Task: estimate the PBE0-D3(BJ)/SMD//B3LYP-D4 result for the aqueous cleavage of the Zn-O bond of Zn(OH)(H2O)2-OGa(OH)2(H2O) (a cluster model of an oxide of In, Ga, Zn or Sn, such as IGZO or ITO) by oxalic acid (3 further explicit waters, etchant at 1 mol/L, an alternative to the lowest path found, a path on which the metal first binds the new group) (remark: this method missed its lab check; rough, as a constrained structure stands in for a saddle; the metal has fewer neighbors than in many solids, so may react far more easily than its film; the metal may hold too few waters; ωB97M-V's barriers on metals are below measured ones; forms with a further bridge, which can be much lower, were left out).
Answer: overall free-energy barrier ΔG‡ (25 °C, largest climb from the reactants or any earlier minimum) 25.3 kJ/mol

Task: estimate the HSE06 on r²SCAN geometries result for an O atom (bonded to 2 In and 2 Zn; 2.52 Å from the defect) at an O vacancy holding one H (charge +1; as H on metal; the missing O was bonded to 2 In, 1 Ga and 1 Zn; nearest metals Ga at 1.8 Å, Zn at 2.2 Å, In at 2.6 Å, In at 2.8 Å and Ga at 3.3 Å) in amorphous InGaZnO4 generated with a cooling rate of 270 K/ps (remark: such values missed their lab check; a learned potential made the glass).
Answer: oxygen-17 quadrupolar coupling C_Q 5.54 MHz

Task: estimate the HSE06 ΔSCF on r²SCAN geometries result for interstitial Hf in monoclinic HfO2 (space group P21/c) (charge +2, atom: Hf with 7 O at 2.11 to 2.47 Å and 2 Hf at 2.55 to 2.78 Å, part of the defect) (remark: such values missed their lab check, which had only other elements; the frozen core may make Hf's shifts 10 to 20% too large).
Answer: Hf 4f BE shift vs. pristine crystal -1.65 eV

Task: estimate the r²SCAN+rVV10 result for polar o-ZrO2 co-doped on the cation sublattice with Zn (3.12%) and Mo (3.12%) (cell and ions relaxed to zero stress, single Zr30ZnMoO64 SQS cell).
Answer: crystallographic density 6.023 g cm⁻³ and effective polar phonon frequency ω_eff 294 cm^-1

Task: estimate the r²SCAN result for an O atom (bonded to 1 In, 2 Ga and 1 Zn; 3.71 Å from the defect) at interstitial H (charge +1; as a hydroxyl; nearest metals Zn at 2.3 Å, Ga at 2.5 Å, Zn at 2.5 Å, In at 2.6 Å and Zn at 2.9 Å) in a-In–Ga–Zn–O with cation ratio In:Ga:Zn = 1:1:4 (remark: such values missed their lab check; a learned potential made the glass; includes a lasting rearrangement of the glass).
Answer: oxygen-17 quadrupolar coupling C_Q 1.45 MHz and electric field gradient asymmetry parameter 0.58

Task: estimate the r²SCAN ΔSCF on r²SCAN+rVV10 geometries result for a surface Si atom (bonded to 3 Si, and to O of the adsorbate; 0.4 Å below the adsorbate-free surface's top heavy atom; one of 2 alike) beside intact adsorbed SO2 on clean Si(100)-p(2×2) with buckled dimers (surface concentration Γ = 0.85 nm⁻²) (remark: its lab check passed, but had no case like this).
Answer: Si 2p3/2 core ionization energy (relative to the vacuum level of the surface with no adsorbate, calibrated using one experimental peak) 104.84 eV, ΔBE(Si 2p3/2) vs. the substrate peak 0.60 eV, initial-state contribution to the Si 2p3/2 core-level shift relative to the substrate peak 0.32 eV and final-state contribution to the Si 2p3/2 core-level shift relative to the substrate peak 0.28 eV

Q: What does DD-r²SCAN + one-dimensional multiphonon theory with HSE06 coupling give for H_i in low quartz (silicon dioxide) (μ_tot(q = 0) = 1 μB, μ_tot(q = -1) = 0 μB) (remark: one charge is never the lowest (negative U); near or past the s-wave limit, so it only shows fast capture; depends on where the coupling is taken; such values missed their lab check badly, and real capture can be far faster)?
A: The σ_n(T = 300 K) for direct multiphonon capture of an electron at a defect of charge 0 is 8.8e-17 cm².

Task: estimate the r²SCAN result for antipolar orthorhombic (Pbca) HfO2 with La on 12.5% of the cation sites, Ge on 6.25% of the cation sites and compensating vacancies on 3.12% of the O sites (stress-free, one quasi-random Hf26La4Ge2O62 cell) (remark: not checked against measurements; the polar phase is strongly distorted).
Answer: E − E_Pca2_1 3.0 meV per formula unit

Task: estimate the r²SCAN+rVV10 result for a 5-layer stack of WS2 in AbA BaB AcA CaC AcA stacking (stacking order: bottom → top, anions: uppercase).
Answer: a (fixed at the monolayer value) 3.173 Å

Q: What does r²SCAN+rVV10 give for the reaction MoO2Cl2 → MoO2Cl* + Cl* at a full inhibitor layer of pyrrole (bound by pyrrole → C4H4N* + ½ H2; 4.6 per nm²) on bare Mo(110) surface (1.54 nm² surface unit cell) (remark: not checked against measurements; other bonds change too; the inhibitors move aside, over an unknown barrier)?
A: The ΔE_r for forming the adsorbed products from the non-interacting reactants is -1.36 eV.

Q: What does r²SCAN+rVV10 give for wurtzite GaN with La on 8.33% of the cation sites ((0001) film at 0% biaxial strain, one quasi-random Ga44La4N48 cell) (remark: not checked against measurements)?
A: The square of the thickness-mode electromechanical coupling factor k_t is 2.2 %.

Q: What does rev-vdW-DF2//r²SCAN+rVV10 give for the reaction [C4H9S]* + AlMe3 → Me* + [C4H9S]AlMe2* (AlMe3 = trimethylaluminium) at a full inhibitor layer of butanethiol (bound by BuSH → C4H9S* + ½ H2; 5.7 per nm²), less one molecule per cell, on bare Ru(0001) surface (1.57 nm² surface unit cell) (remark: not checked against measurements; the top may be a constrained point on the way into the layer)?
A: The energy of the transition state with respect to the separated reactants is -0.04 eV.